DFT-r2SCAN gives the N_O defect in a-In-Ga-O (In/Ga = 1/1) (at an O site originally bonded to Ga at 1.82 Å, In at 2.03 Å, Ga at 2.11 Å) (remark: a learned potential made the glass; not checked against measurements, and a related check on crystals missed; one site in one model; includes a lasting rearrangement of the glass) a reaction energy of filling the O vacancy (negative if favourable) (from ½N2, charge 0 when empty and -1 when filled, Fermi level at the conduction band minimum) of 0.89 eV and a reaction energy of filling the O vacancy (negative if favourable) (from ½N2, charge +2 when empty and -1 when filled, Fermi level at the conduction band minimum) of -0.32 eV.
DFT-HSE06 gives the Cl_O defect in a-In-Ga-O (In/Ga = 1/5) (O site, first coordination shell in the undefected structure: 3 Ga at 1.84, 1.84, 1.92 Å) (remark: a learned potential made the glass; not checked against measurements; one site in one model; includes a lasting rearrangement of the glass) a reaction energy of filling the O vacancy (negative if favourable) (from ½Cl2, charge 0 when empty and +1 when filled, Fermi level at the conduction band minimum) of -1.23 eV and a reaction energy of filling the O vacancy (negative if favourable) (from ½Cl2, charge +2 when empty and +1 when filled, Fermi level at the conduction band minimum) of -2.97 eV.
DD-PBE0 gives substitutional N at the O site in a-InGaZnO with In:Ga:Zn = 2:3:1 (O site, defect-free cell: d(O–Ga) = 1.91 Å, d(O–Zn) = 1.95, 1.98 Å, d(O–In) = 2.20 Å) (remark: a learned potential made the glass; not checked against measurements, and a related check on crystals missed; one site in one model) a reaction energy of filling the O vacancy (negative if favourable) (from ½N2, charge 0 when empty and -1 when filled, Fermi level at the conduction band minimum) of -0.65 eV and a reaction energy of filling the O vacancy (negative if favourable) (from ½N2, charge +2 when empty and -1 when filled, Fermi level at the conduction band minimum) of -2.56 eV.
DD-PBE0 predicts that the F_O defect in a-In-Zn-O (In/Zn = 1/2) (O site, first coordination shell in the undefected structure: 3 Zn at 1.86, 1.90, 1.90 Å) (remark: a learned potential made the glass; not checked against measurements; one site in one model) has a reaction energy of filling the O vacancy (negative if favourable) (from ½F2, charge 0 when empty and +1 when filled, Fermi level at the conduction band minimum) of -3.90 eV and a reaction energy of filling the O vacancy (negative if favourable) (from ½F2, charge +2 when empty and +1 when filled, Fermi level at the conduction band minimum) of -4.92 eV.
DD-PBE0 gives the chlorine-on-oxygen substitutional defect in InGaZnO4 (amorphous, 3 K/ps cooling) (mean across sites) (remark: a learned potential made the glass; not checked against measurements) a reaction energy of filling the O vacancy (negative if favourable) (from ½Cl2, charge 0 when empty and +1 when filled, Fermi level at the conduction band minimum) of -1.31 eV and a reaction energy of filling the O vacancy (negative if favourable) (from ½Cl2, charge +2 when empty and +1 when filled, Fermi level at the conduction band minimum) of -2.17 eV.
HISS gives substitutional N at the O site in a-InGaZnO with In:Ga:Zn = 1:3:2 (O site originally coordinated by three Ga at 1.86, 1.87 and 2.19 Å and one In at 2.30 Å) (remark: a learned potential made the glass; not checked against measurements, and a related check on crystals missed; one site in one model) a reaction energy of filling the O vacancy (negative if favourable) (from ½N2, charge 0 when empty and -1 when filled, Fermi level at the conduction band minimum) of -0.67 eV and a reaction energy of filling the O vacancy (negative if favourable) (from ½N2, charge +2 when empty and -1 when filled, Fermi level at the conduction band minimum) of -2.05 eV.
DD-PBE0 predicts that substitutional Cl at the O site in a-InGaZnO with In:Ga:Zn = 3:1:1 (O site originally coordinated by two Zn at 2.00 and 2.06 Å and two In at 2.12 and 2.21 Å) (remark: a learned potential made the glass; not checked against measurements; one site in one model) has a reaction energy of filling the O vacancy (negative if favourable) (from ½Cl2, charge 0 when empty and +1 when filled, Fermi level at the conduction band minimum) of -2.03 eV and a reaction energy of filling the O vacancy (negative if favourable) (from ½Cl2, charge +2 when empty and +1 when filled, Fermi level at the conduction band minimum) of -2.28 eV.
DFT-HSE06 predicts that N on O's site in amorphous In-Ga-Zn oxide (In:Ga:Zn = 2:1:3) (at an O site originally bonded to Ga at 1.86 Å, Zn at 1.99 Å, Zn at 2.07 Å, In at 2.24 Å) (remark: a learned potential made the glass; not checked against measurements, and a related check on crystals missed; one site in one model) has a reaction energy of filling the O vacancy (negative if favourable) (from ½N2, charge 0 when empty and -1 when filled, Fermi level at the conduction band minimum) of 0.13 eV.
HISS gives F on O's site in amorphous In-Ga-Zn oxide (In:Ga:Zn = 1:1:2) (at an O site originally bonded to Zn at 1.93 Å, Zn at 2.01 Å, In at 2.08 Å, Zn at 2.11 Å) (remark: a learned potential made the glass; not checked against measurements; one site in one model) a reaction energy of filling the O vacancy (negative if favourable) (from ½F2, charge 0 when empty and +1 when filled, Fermi level at the conduction band minimum) of -3.55 eV and a reaction energy of filling the O vacancy (negative if favourable) (from ½F2, charge +2 when empty and +1 when filled, Fermi level at the conduction band minimum) of -5.22 eV.
HISS gives the F_O defect in a-Ga-Zn-O (Ga/Zn = 2/1) (O site originally coordinated by two Ga at 1.85 and 2.03 Å and two Zn at 2.12 and 2.15 Å) (remark: a learned potential made the glass; not checked against measurements; one site in one model) a reaction energy of filling the O vacancy (negative if favourable) (from ½F2, charge 0 when empty and +1 when filled, Fermi level at the conduction band minimum) of -4.23 eV and a reaction energy of filling the O vacancy (negative if favourable) (from ½F2, charge +2 when empty and +1 when filled, Fermi level at the conduction band minimum) of -5.53 eV.
DFT-HSE06 gives N on O's site in amorphous In-Zn oxide (In:Zn = 1:3) (at an O site originally bonded to Zn at 1.99 Å, Zn at 2.02 Å, In at 2.13 Å, In at 2.30 Å) (remark: a learned potential made the glass; not checked against measurements, and a related check on crystals missed; one site in one model) a reaction energy of filling the O vacancy (negative if favourable) (from ½N2, charge 0 when empty and -1 when filled, Fermi level at the conduction band minimum) of 0.34 eV and a reaction energy of filling the O vacancy (negative if favourable) (from ½N2, charge +2 when empty and -1 when filled, Fermi level at the conduction band minimum) of 0.61 eV.
HSE06 (relaxed in HSE06) predicts that substitutional F at the O site in a-InGaZnO with In:Ga:Zn = 3:2:1 (O site originally coordinated by Zn (2.01 Å) and two In (2.04 and 2.10 Å)) (remark: a learned potential made the glass; not checked against measurements; one site in one model) has a reaction energy of filling the O vacancy (negative if favourable) (from ½F2, charge 0 when empty and +1 when filled, Fermi level at the conduction band minimum) of -4.11 eV and a reaction energy of filling the O vacancy (negative if favourable) (from ½F2, charge +2 when empty and +1 when filled, Fermi level at the conduction band minimum) of -4.08 eV.
HSE06 (relaxed in HSE06) gives the F_O defect in a-In-Zn-O (In/Zn = 5/1) (O site, first coordination shell in the undefected structure: 3 In at 2.06, 2.13, 2.24 Å) (remark: a learned potential made the glass; not checked against measurements; one site in one model) a reaction energy of filling the O vacancy (negative if favourable) (from ½F2, charge 0 when empty and +1 when filled, Fermi level at the conduction band minimum) of -4.84 eV.
HISS gives substitutional Cl at the O site in a-InGaZnO with In:Ga:Zn = 1:2:1 (oxygen site, original nearest neighbors: Ga 1.85 Å, Zn 1.94 Å, In 2.27 Å) (remark: a learned potential made the glass; not checked against measurements; one site in one model) a reaction energy of filling the O vacancy (negative if favourable) (from ½Cl2, charge 0 when empty and +1 when filled, Fermi level at the conduction band minimum) of -2.14 eV and a reaction energy of filling the O vacancy (negative if favourable) (from ½Cl2, charge +2 when empty and +1 when filled, Fermi level at the conduction band minimum) of -3.92 eV.
DFT-r2SCAN gives the F_O defect in a-Ga-Zn-O (Ga/Zn = 1/5) (O site originally coordinated by Ga (1.80 Å) and two Zn (1.89 and 1.98 Å)) (remark: a learned potential made the glass; not checked against measurements; one site in one model) a reaction energy of filling the O vacancy (negative if favourable) (from ½F2, charge 0 when empty and +1 when filled, Fermi level at the conduction band minimum) of -4.54 eV and a reaction energy of filling the O vacancy (negative if favourable) (from ½F2, charge +2 when empty and +1 when filled, Fermi level at the conduction band minimum) of -4.93 eV.
HSE06 (relaxed in HSE06) predicts that substitutional N at the O site in a-InGaZnO with In:Ga:Zn = 4:2:3 (O site, first coordination shell in the undefected structure: 3 In at 2.05, 2.10, 2.11 Å) (remark: a learned potential made the glass; not checked against measurements, and a related check on crystals missed; one site in one model) has a reaction energy of filling the O vacancy (negative if favourable) (from ½N2, charge 0 when empty and -1 when filled, Fermi level at the conduction band minimum) of 1.23 eV and a reaction energy of filling the O vacancy (negative if favourable) (from ½N2, charge +2 when empty and -1 when filled, Fermi level at the conduction band minimum) of 0.72 eV.
DFT-HSE06 predicts that substitutional Cl at the O site in a-InGaZnO with In:Ga:Zn = 1:4:1 (O site, first coordination shell in the undefected structure: 3 Ga at 1.83, 1.92, 2.15 Å) (remark: a learned potential made the glass; not checked against measurements; one site in one model) has a reaction energy of filling the O vacancy (negative if favourable) (from ½Cl2, charge 0 when empty and +1 when filled, Fermi level at the conduction band minimum) of -1.56 eV and a reaction energy of filling the O vacancy (negative if favourable) (from ½Cl2, charge +2 when empty and +1 when filled, Fermi level at the conduction band minimum) of -1.87 eV.
HSE06 (relaxed in HSE06) gives N on O's site in amorphous Ga-Zn oxide (Ga:Zn = 1:2) (at an O site originally bonded to Zn at 1.90 Å, Zn at 1.92 Å, Zn at 1.95 Å, Zn at 2.04 Å) (remark: a learned potential made the glass; not checked against measurements, and a related check on crystals missed; one site in one model) a reaction energy of filling the O vacancy (negative if favourable) (from ½N2, charge 0 when empty and -1 when filled, Fermi level at the conduction band minimum) of 0.42 eV and a reaction energy of filling the O vacancy (negative if favourable) (from ½N2, charge +2 when empty and -1 when filled, Fermi level at the conduction band minimum) of -0.39 eV.
HSE06 (relaxed in HSE06) predicts that the Cl_O defect in a-In-Ga-O (In/Ga = 3/1) (O site originally coordinated by two Ga at 1.89 and 1.98 Å and two In at 2.15 and 2.45 Å) (remark: a learned potential made the glass; not checked against measurements; one site in one model) has a reaction energy of filling the O vacancy (negative if favourable) (from ½Cl2, charge 0 when empty and +1 when filled, Fermi level at the conduction band minimum) of -1.83 eV and a reaction energy of filling the O vacancy (negative if favourable) (from ½Cl2, charge +2 when empty and +1 when filled, Fermi level at the conduction band minimum) of -0.24 eV.
DFT-r2SCAN predicts that Cl on O's site in amorphous In-Ga-Zn oxide (In:Ga:Zn = 5:1:3) (at an O site originally bonded to Zn at 1.99 Å, In at 2.05 Å, In at 2.09 Å) (remark: a learned potential made the glass; not checked against measurements; one site in one model) has a reaction energy of filling the O vacancy (negative if favourable) (from ½Cl2, charge 0 when empty and +1 when filled, Fermi level at the conduction band minimum) of -2.29 eV and a reaction energy of filling the O vacancy (negative if favourable) (from ½Cl2, charge +2 when empty and +1 when filled, Fermi level at the conduction band minimum) of -1.84 eV.
DD-PBE0 gives substitutional N at the O site in a-InGaZnO with In:Ga:Zn = 2:1:2 (mean across sites) (remark: a learned potential made the glass; not checked against measurements, and a related check on crystals missed) a reaction energy of filling the O vacancy (negative if favourable) (from ½N2, charge 0 when empty and -1 when filled, Fermi level at the conduction band minimum) of 0.02 eV and a reaction energy of filling the O vacancy (negative if favourable) (from ½N2, charge +2 when empty and -1 when filled, Fermi level at the conduction band minimum) of -0.53 eV.
DFT-HSE06 predicts that substitutional N at the O site in a-InGaZnO with In:Ga:Zn = 1:1:4 (O site, first coordination shell in the undefected structure: 2 Ga (1.85, 1.85 Å) + 1 Zn (1.92 Å)) (remark: a learned potential made the glass; not checked against measurements, and a related check on crystals missed; one site in one model) has a reaction energy of filling the O vacancy (negative if favourable) (from ½N2, charge 0 when empty and -1 when filled, Fermi level at the conduction band minimum) of -0.44 eV and a reaction energy of filling the O vacancy (negative if favourable) (from ½N2, charge +2 when empty and -1 when filled, Fermi level at the conduction band minimum) of -0.73 eV.
HISS predicts that F on O's site in amorphous In-Ga-Zn oxide (In:Ga:Zn = 3:1:2) (at an O site originally bonded to Zn at 1.96 Å, Zn at 2.05 Å, In at 2.11 Å, In at 2.31 Å) (remark: a learned potential made the glass; not checked against measurements; one site in one model) has a reaction energy of filling the O vacancy (negative if favourable) (from ½F2, charge 0 when empty and +1 when filled, Fermi level at the conduction band minimum) of -4.92 eV and a reaction energy of filling the O vacancy (negative if favourable) (from ½F2, charge +2 when empty and +1 when filled, Fermi level at the conduction band minimum) of -4.97 eV.
DFT-r2SCAN gives substitutional F at the O site in a-InGaZnO with In:Ga:Zn = 1:3:6 (site: O, original neighbors: In 2.12 Å, Zn 2.15 Å, In 2.29 Å, In 2.41 Å) (remark: a learned potential made the glass; not checked against measurements; one site in one model) a reaction energy of filling the O vacancy (negative if favourable) (from ½F2, charge 0 when empty and +1 when filled, Fermi level at the conduction band minimum) of -4.77 eV and a reaction energy of filling the O vacancy (negative if favourable) (from ½F2, charge +2 when empty and +1 when filled, Fermi level at the conduction band minimum) of -4.35 eV.